zirconium(IV) oxide [#137], Pt incorporated on the Zr sublattice by DD-RSH-CAM → distance from the Pt atom to its nearest neighbour, O (charge +3) 1.93 Å, displacement of the Pt atom from the lattice site (charge +3) 0.34 Å, distance from the Pt atom to its nearest neighbour, O (charge 0) 1.98 Å, displacement of the Pt atom from the lattice site (charge 0) 0.43 Å, distance from the Pt atom to its nearest neighbour, O (charge -2) 1.96 Å, displacement of the Pt atom from the lattice site (charge -2) 1.12 Å
ZnInGaO4 [R3m], Pt on In's site by DD-RSH-CAM (remark: this charge state isn't settled) → distance from the Pt atom to its nearest neighbour, O (charge +3) 1.98 Å, displacement of the Pt atom from the lattice site (charge +3) 0.05 Å, distance from the Pt atom to its nearest neighbour, O (charge +1) 2.03 Å, displacement of the Pt atom from the lattice site (charge +1) 0.00 Å, distance from the Pt atom to its nearest neighbour, O (charge 0) 2.06 Å, displacement of the Pt atom from the lattice site (charge 0) 0.02 Å
β-gallium sesquioxide [#12], Pt incorporated on the Ga sublattice, 4i Wyckoff site, 6 O neighbours, mean distance 2.00 Å by HSE → distance from the Pt atom to its nearest neighbour, O (charge +2) 1.93 Å, displacement of the Pt atom from the lattice site (charge +2) 0.06 Å, distance from the Pt atom to its nearest neighbour, O (charge +1) 1.99 Å, displacement of the Pt atom from the lattice site (charge +1) 0.08 Å, distance from the Pt atom to its nearest neighbour, O (charge 0) 2.00 Å, displacement of the Pt atom from the lattice site (charge 0) 0.06 Å